compound  symmetry  system  functional  remark  result
lanthanum interstitial in amorphous Ta39Al14N47  -  relaxed from the largest voids, mean over sites  DFT-r2SCAN  a learned potential made the glass  electrons lost by La at the lowest-barrier hop's transition state (Bader analysis) 1.64 e; QTAIM atomic volume of La at the saddle point of the hop with the smallest migration barrier 19.2 Å³; magnetic moment of La at the saddle point of the lowest-barrier hop 0 μ_B; La nearest-neighbor distance in the transition state of the easiest hop 2.37 angstrom
hexagonal La2O3  P-3m1  Ti on La's site, charge -1  DFT-r2SCAN  the ground state's spin is unsure  avg. Bader charge (2 La sites, 3.9 Å from defect center) 2.10 e; Q_O (Bader, single atom at r = 3.9 Å from the defect centre) -1.37 e; Q_La (Bader, single atom at r = 4.6 Å from the defect centre) 2.08 e; Q_La (Bader, single atom at r = 4.7 Å from the defect centre) 2.08 e